DFT results

orthorhombic YF3, Y vacancy diffusion, q=-3; RPA+ on r2SCAN's orbitals (remark: not checked against measurements); migration barrier for a nearest-neighbor hop of 3.59 Å: 2.89 eV
SiO2, Br migration by the interstitial mechanism, α-quartz, charge +1; CCSD(T) embedded in RPA+ (remark: this method missed its lab check); activation energy for migration along [0 0 1]: 0.44 eV
Na2SeO3 (space group P21/c), Na vacancy diffusion, ion charge: 1, path: the easiest; HSE06 on a learned potential's paths; migration barrier: 0.46 eV
BN, Cl migration by the interstitial mechanism, zinc-blende, charge +1; DFT-HSE06 (remark: this method missed its lab check); three-dimensional diffusion barrier: 2.86 eV
SiC, Fe migration by the interstitial mechanism, 3C, charge +2; DFT-r2SCAN (remark: At the highest saddle the closed shell isn't the lowest electronic state; If the spin changes on the way, to 4 unpaired electrons, the barrier in r2SCAN could be as low as 2.76 eV; If the spin changes on the way, to 4 unpaired electrons, the barrier in HSE06 could be as low as 2.55 eV; If the spin changes on the way, to 2 unpaired electrons, the barrier in r2SCAN in the smaller cell could be as low as 2.86 eV; this method missed its lab check); three-dimensional diffusion barrier: 3.44 eV
anatase TiO2, migration of the Ag interstitial, q=+1; RPA+ on r2SCAN's orbitals (remark: this method missed its lab check); three-dimensional diffusion barrier: 0.88 eV
zinc blende ZnTe (space group F-43m), migration of the Ni interstitial, q=0; DFT-HSE06; three-dimensional migration energy: 0.40 eV
Si (space group Fd-3m), Cr migration by the interstitial mechanism, diamond-cubic, charge +1, unpaired electrons: 5; DFT-r2SCAN; three-dimensional migration energy: 0.79 eV